First-principles data

formula, space group, functional, result
MgMn4O8, P-1, r2SCAN+U, "thermal-conductivity-weighted median phonon mean free path Λ50 at 300 K (Boltzmann transport, r2SCAN with Hubbard U) 34.2 nm; r2SCAN+U BTE 4ph share of heat-carrying phonon scattering at T = 300 K 3.0 %"
BiNiO3, P-1, r2SCAN+U, "thermal-conductivity-weighted median phonon mean free path Λ50 at 300 K (Boltzmann transport, r2SCAN with Hubbard U) 42.8 nm; r2SCAN+U BTE 4ph share of heat-carrying phonon scattering at T = 300 K 6.4 %"
VSiO3, C2/c, r2SCAN+U, "thermal-conductivity-weighted median phonon mean free path Λ50 at 300 K (Boltzmann transport, r2SCAN with Hubbard U) 85.1 nm; r2SCAN+U BTE 4ph share of heat-carrying phonon scattering at T = 300 K 3.0 %"
zinc aluminum chromium oxide ZnAlCrO4, Imma, r2SCAN+U, "thermal-conductivity-weighted median phonon mean free path Λ50 at 300 K (Boltzmann transport, r2SCAN with Hubbard U) 148.9 nm; r2SCAN+U BTE 4ph share of heat-carrying phonon scattering at T = 300 K 3.0 %"
zirconium tungsten oxide ZrWO4, I41/amd, r2SCAN+U, "thermal-conductivity-weighted median phonon mean free path Λ50 at 300 K (Boltzmann transport, r2SCAN with Hubbard U) 30.1 nm; r2SCAN+U BTE 4ph share of heat-carrying phonon scattering at T = 300 K 3.6 %; increase in κL for isotopically pure versus natural material at 300 K in r2SCAN+U 0.49 %"
Zn3MnFe8O16, P-4m2, r2SCAN+U, "thermal-conductivity-weighted median phonon mean free path Λ50 at 300 K (Boltzmann transport, r2SCAN with Hubbard U) 167.7 nm; r2SCAN+U BTE 4ph share of heat-carrying phonon scattering at T = 300 K 4.7 %"
vanadium oxide VO, Pmmn, r2SCAN+U, "thermal-conductivity-weighted median phonon mean free path Λ50 at 300 K (Boltzmann transport, r2SCAN with Hubbard U) 76.1 nm; 4ph share of the scattering rate of heat-carrying phonons (r2SCAN+U, 300 K) 6.24 %"
Fe2SiO4, Pnma, r2SCAN+U, "thermal-conductivity-weighted median phonon mean free path Λ50 at 300 K (Boltzmann transport, r2SCAN with Hubbard U) 17.0 nm; r2SCAN+U BTE 4ph share of heat-carrying phonon scattering at T = 300 K 9.7 %; fraction of bulk lattice thermal conductivity retained at a grain size of 50 nm (300 K, r2SCAN+U) 72 %"
cobalt manganese oxide Co2Mn3O8, Pmn21, r2SCAN+U, "thermal-conductivity-weighted median phonon mean free path Λ50 at 300 K (Boltzmann transport, r2SCAN with Hubbard U) 80.3 nm; r2SCAN+U BTE 4ph share of heat-carrying phonon scattering at T = 300 K 3.8 %"
bismuth manganese vanadium oxide BiMnVO5, P-1, r2SCAN+U, "thermal-conductivity-weighted median phonon mean free path Λ50 at 300 K (Boltzmann transport, r2SCAN with Hubbard U) 38.8 nm; r2SCAN+U BTE 4ph share of heat-carrying phonon scattering at T = 300 K 7.4 %"
ilmenite-type MnSnO3, -, r2SCAN+U, "thermal-conductivity-weighted median phonon mean free path Λ50 at 300 K (Boltzmann transport, r2SCAN with Hubbard U) 59.2 nm; r2SCAN+U BTE 4ph share of heat-carrying phonon scattering at T = 300 K 7.0 %"
manganese titanium oxide MnTiO3, R3c, r2SCAN+U, "thermal-conductivity-weighted median phonon mean free path Λ50 at 300 K (Boltzmann transport, r2SCAN with Hubbard U) 39.6 nm; r2SCAN+U BTE 4ph share of heat-carrying phonon scattering at T = 300 K 5.4 %"
MgNiGe2O6, C2/c, r2SCAN+U, "thermal-conductivity-weighted median phonon mean free path Λ50 at 300 K (Boltzmann transport, r2SCAN with Hubbard U) 99.1 nm; r2SCAN+U BTE 4ph share of heat-carrying phonon scattering at T = 300 K 2.9 %; fraction of bulk lattice thermal conductivity retained at a grain size of 50 nm (300 K, r2SCAN+U) 43.2 %"
Ba3SrY8Cu4O20, Pm, r2SCAN+U, "thermal-conductivity-weighted median phonon mean free path Λ50 at 300 K (Boltzmann transport, r2SCAN with Hubbard U) 3.9 nm; r2SCAN+U BTE 4ph share of heat-carrying phonon scattering at T = 300 K 20.8 %"
CuCrO2, P63/mmc, r2SCAN+U, "thermal-conductivity-weighted median phonon mean free path Λ50 at 300 K (Boltzmann transport, r2SCAN with Hubbard U) 135.8 nm; r2SCAN+U BTE 4ph share of heat-carrying phonon scattering at T = 300 K 13.0 %"
lithium nickel oxide LiNi3O4, C2/m, r2SCAN+U, "thermal-conductivity-weighted median phonon mean free path Λ50 at 300 K (Boltzmann transport, r2SCAN with Hubbard U) 44.9 nm; r2SCAN+U BTE 4ph share of heat-carrying phonon scattering at T = 300 K 9.2 %"